Simulation summary

DFT (PBEsol) gives a (110)-oriented Ti4MoNi surface (space group P4/mmm, #123) (4.4 Å film) a surface energy per unit area of 2.06 J/m2. r²SCAN+SOC predicts that a neutral Pt vacancy (next to 2 Ge and 10 Pt) in Pt5Ge (space group C2/m, #12) (36-atom cell) has an average DOS within approximately ±0.4 eV of the Fermi level of 0.698 states/eV per atom. PET-OMAD-S (machine-learned potential) predicts that Ta3TiV6W2 (space group R3m, #160) has a bulk modulus K of 188 GPa. SevenNet-l3i5 (machine-learned potential) predicts that a neutral P vacancy (site 2 of 4) in In2GaP2As (space group Pm, #6) (24-atom cell, from the pure elements) has a formation energy of 2.27 eV. DFT (r2SCAN) predicts that alpha-ferric oxide has a largest single-site spin moment (m_max) of 4.074 μ_B. In the lab, it shows an ordered moment of 4.9 μB (α, for Fe, 4.2 K). r²SCAN+D3(BJ) predicts that a (100)-oriented K2MgGeS4 surface (space group C2, #5) (3.5 Å film) has an IP of 5.81 eV. hybrid DFT (HSE06) gives a neutral Zr antisite on the Ir site (site 1 of 2) in ZrTaIr6 (space group P4/mmm, #123) (32-atom cell, from the pure elements) (remark: doubtful: it includes the strain energy of another functional's geometry) a formation energy of 1.00 eV. DFT (PBEsol) gives a neutral Ce-on-Ba antisite in BaCeI4 (space group C2/c) (24-atom cell) a total spin moment ms of the cell of 6.851 μ_B and a largest single-site spin moment (m_max) of 1.312 μ_B.